{"compound": "Se1 Te2 Zn3", "space_group": "Cmc2₁, No. 36", "system": "(001) plane strained biaxially by +1.5%", "method": "SevenNet-l3i5 (machine-learned potential)", "atomic volume [Å^3/atom]": 28.1}
{"compound": "Co2Ni2Cu4Al7", "space_group": "P3m1", "system": "-2.4% biaxial strain in the (0001) plane", "method": "PBE", "a [Å]": 3.953, "c-axis length [Å]": 15.20, "calculated density [g/cc]": 5.475, "mean nearest-neighbour (NN) spacing [Å]": 2.423, "minimum distance from Al to its nearest neighbors [Å]": 2.411, "longest center-to-vertex distance in the Al coordination polyhedron [Å]": 2.945}
{"compound": "WMo3O12", "space_group": "Pm", "method": "rev-vdW-DF2", "theoretical direct band gap [eV]": 2.245}
{"compound": "Ca1 F8 Li2 V1", "space_group": "I-4, No. 82", "method": "r²SCAN", "largest atomic spin magnetic moment [Bohr magnetons]": 1.030}
{"compound": "Tl3SbS3", "space_group": "R3m", "system": "+2.25% shear strain between [0001] and [1-100]", "method": "GW (G0W0 from PBEsol)", "theoretical direct band gap [eV]": 1.698}
{"compound": "Al2 In1 N4 Y1", "space_group": "P2/m, No. 10", "method": "PET-MAD-S 1.6 (machine-learned potential)", "remark": "without LO-TO splitting", "ω_max(Γ) [cm-1]": 686}
{"compound": "Zn2Ni3O5", "space_group": "R-3m", "system": "spins alternating (11-20) planes", "method": "PBE", "calculated density [g/cc]": 6.647, "mean nearest-neighbour (NN) spacing [Å]": 2.111}
{"compound": "Nb5 O12", "space_group": "C2, No. 5", "system": "(100) plane strained biaxially by +1.6%", "method": "PBE", "total energy per atom referenced to zero strain [meV/atom]": 2.722, "mean in-plane stress σ∥ (positive = tensile) [GPa]": 1.542}